First-principles data

r2SCAN meta-GGA gives Pt2TeO6 (P31m) an average volume per atom of 13 Å^3/atom.
r2SCAN meta-GGA predicts that Fe2Ni4H (Cmmm) has a largest local moment of 3.11 Bohr magnetons, a magnetization of 1.45 T, a magnitude of the spin polarization at the Fermi level of 60 % and an energy change from FM to the most stable non-FM ordering of 42 meV per magnetic atom.
r2SCAN meta-GGA predicts that Rh2Sb (Pnma) has a D_calc of 11.26 g/cm³, a formation energy ΔEcp relative to the most competing phases of 6 meV atom⁻¹, an E_coh of 4.82 eV/atom and a DOS at the Fermi level of 0.61 per eV per atom.
r2SCAN+DMFT at 600 K with a fixed double counting gives TaMn2SiC2 (P6_3/mmc) (double counting: fixed, bands: r2scan, kelvin: 600) a magnetic-ion PDOS normalized to the total DOS at the poorer DMFT gap edge (0 when the gap is absent or determined by a wide band) of 0.00 %.
r2SCAN+rVV10 predicts that the Mg3Sb4S9(3 1 0) surface (C2/m) has a specific surface energy of 0.5 J/m².
r2SCAN+rVV10 gives AgCo2InTe6 (P2_1) (spin polarization neglected) an enthalpy of formation of -0.2 eV/atom.
r2SCAN+rVV10 predicts that GeSbBr8 (P4_2/nnm) has a magnetic moment per atom of 0.0 μB per atom.
r2SCAN meta-GGA gives CaC2 (P-1) an enthalpy of formation of -0.1 eV/atom. Experimentally, CaC2 (C11, I4/mmm) has a formation enthalpy of -59.8 kJ/mol, or -0.207 eV/atom (298 K).
r2SCAN meta-GGA gives Cr8Ru16CuAl7 (Fm-3m) an average volume per atom of 13 Å^3/atom.
r2SCAN meta-GGA predicts that Rh2ZrO5 (P-1) has a magnetic moment per atom of 0.0 μB per atom.
r2SCAN meta-GGA predicts that MgRuO4 (I41md) has a compression modulus of 168 GPa.
r2SCAN meta-GGA predicts that YTi4Mn2 (I4/mmm) has a G of 41 GPa and a Young's modulus E of 105 GPa.
r2SCAN meta-GGA gives YV6W (P-1) an average volume per atom of 16 Å^3/atom.
r2SCANh predicts that Ra3SrV2W2O12 (R-3) has an average volume per atom of 14 Å^3/atom.
r2SCAN+U predicts that Mo2O3 (Pbca) has a D_calc of 6.73 g/cm³ and a formation energy ΔEcp relative to the most competing phases of 11 meV atom⁻¹.
r2SCAN meta-GGA predicts that Hf2Ti2Pd (I4/mmm) has a D_calc of 10.01 g/cm³, a formation energy ΔEcp relative to the most competing phases of 39 meV atom⁻¹, an E_coh of 5.51 eV/atom and a DOS at the Fermi level of 0.88 per eV per atom.
r2SCAN meta-GGA gives Sr3V2MoGe3 (Pmma) an average volume per atom of 24 Å^3/atom.
r2SCAN+rVV10 predicts that CaLaThB3N6 (P-1) has a D_calc of 5.94 g/cm³, a formation energy ΔEcp relative to the most competing phases of 16 meV atom⁻¹ and an E_coh of 6.63 eV/atom.
r2SCAN meta-GGA predicts that V2ZnSi3 (C2) has an enthalpy of formation of -0.4 eV/atom.
r2SCAN+U predicts that O1-NiO2 (P-3m1) has an enthalpy of formation of -0.7 eV/atom.
r2SCAN+U gives ZnV3O7 (Pnma) an enthalpy of formation of -2.3 eV/atom.
r2SCAN meta-GGA predicts that Co3Cu5 (R-3m) has a largest local moment of 1.95 Bohr magnetons, a magnetization of 0.24 T, a magnitude of the spin polarization at the Fermi level of 11 % and an energy change from FM to the most stable non-FM ordering of -15 meV per magnetic atom.
r2SCAN meta-GGA gives InMo3N5 (P3m1) a D_calc of 7.90 g/cm³, a formation energy ΔEcp relative to the most competing phases of 23 meV atom⁻¹, an E_coh of 5.24 eV/atom and a DOS at the Fermi level of 0.14 per eV per atom.
r2SCAN+U predicts that NaCu3Os4O12 (Im-3) has a G of 89.5 GPa and a Young's modulus E of 239 GPa.